Formula & Symmetry & Functional & Shear modulus of elasticity [GPa] & Young's modulus [GPa] & expt. \\
\hline
trigonal B$_3$CdScZr & P-3m1, trigonal & r2SCAN meta-GGA & 83 & 206 & - \\
trigonal Li$_3$Nb$_4$O$_8$ & P-3m1, trigonal & r2SCAN meta-GGA & 65 & 163 & - \\
CaY3Sb4S12 & Pm & r2SCAN+rVV10 & 24 & 62 & - \\
Pb3BiRhIr3O14 & R-3m, no. 166 & r2SCAN meta-GGA & 100 & 251 & - \\
cubic strontium pyroniobate (Sr$_2$Nb$_2$O$_7$) & Fd-3m, cubic & DFT (PBEsol) & 94 & 234 & - \\
Ti5W4Al2B4C5 & P63/mmc & DFT (PBEsol) & 171 & 419 & - \\
orthorhombic LaPbS & Pmmn, orthorhombic & r2SCAN+rVV10 & 32 & 83 & - \\
tetragonal As$_2$BaGe & I-42d, tetragonal & r2SCAN meta-GGA & 20 & 53 & - \\
La2Gd4O9 & C2/m & r2SCAN meta-GGA & 46 & 124 & - \\
tetragonal As$_4$GeSr$_2$ & I-42d, tetragonal & r2SCAN meta-GGA & 15 & 41 & - \\
tetragonal silicon ditelluride (SiTe$_2$) & I-42d, tetragonal & r2SCAN+rVV10 & 12 & 30 & - \\
Sr5La2Pd17 & P3m1 & r2SCAN meta-GGA & 37 & 99 & - \\
orthorhombic AlCuMg$_{14}$O$_{16}$ & Pmmm, orthorhombic & r2SCAN meta-GGA & 122 & 296 & - \\
TiW2C2 & R-3m & r2SCAN meta-GGA & 154 & 396 & - \\
monoclinic Cs$_2$Ir$_5$O$_{10}$ & C2/m, monoclinic & r2SCAN meta-GGA & 45 & 122 & - \\
ThRu2P2 & Pnma & r2SCAN meta-GGA & 47 & 130 & - \\
cubic Cr$_2$CuSe$_4$ & Fd-3m, cubic & r2SCAN meta-GGA & 31 & 82 & - \\
As6S5 & P1 & r2SCAN+rVV10 & 6 & 17 & - \\
orthorhombic CrO$_8$Ta$_2$ & Pnma, orthorhombic & r2SCAN meta-GGA & 53 & 142 & - \\
cubic C$_{26}$Zr$_{27}$ & Fm-3m, cubic & r2SCAN meta-GGA & 166 & 398 & - \\
cubic IrMgOsTi & F-43m, cubic & r2SCAN meta-GGA & 97 & 252 & - \\
hexagonal ordered WTe$_{1.5}$Se$_{0.5}$ & P6$_3$/mmc, hexagonal & r2SCAN+rVV10 & 32 & 76 & - \\
trigonal Al$_4$C$_6$HfSi$_2$ & P-3m1, trigonal & r2SCAN meta-GGA & 148 & 353 & - \\
Hf2ZrN4 & Cmcm & r2SCAN meta-GGA & 139 & 351 & - \\
monoclinic CuNi$_3$Pt$_8$ & C2/m, monoclinic & r2SCAN meta-GGA & 90 & 239 & - \\
orthorhombic CoOs$_2$Re & Cmcm, orthorhombic & r2SCAN meta-GGA & 217 & 549 & - \\
ilmenite-type NaNbO3 & R-3 & r2SCAN meta-GGA & 44 & 112 & - \\
orthorhombic ordered Cu$_2$Te$_{2.5}$S$_{0.5}$ & Pmmn, orthorhombic & r2SCAN meta-GGA & 14 & 40 & - \\
trigonal MnNi$_5$O$_6$ & P3$_1$12, trigonal & r2SCAN+U & 100 & 257 & - \\
Hf2TaC3 & Immm & r2SCAN meta-GGA & 218 & 518 & - \\
rhombohedral sodium gallate (NaGaO$_2$) & R-3m, rhombohedral & r2SCAN+rVV10 & 87 & 217 & - \\
δ-titanium nitride & - & r2SCAN meta-GGA & 203 & 495 & shear modulus = 192 GPa (cubic), Young's modulus = 440 GPa \\